Calculated properties

1. hydroxylated rutile SnO2(110) at terminal and bridging OH coverages of 4.7 and 4.7 per nm², reaction OH* + H2S → SH* + H2O (surface group's replacement), in-plane supercell area 1.29 nm²: r2SCAN+rVV10 (remark: sensitive to the slab's thickness) d(Sn-S) of the new bond, product 2.47 Å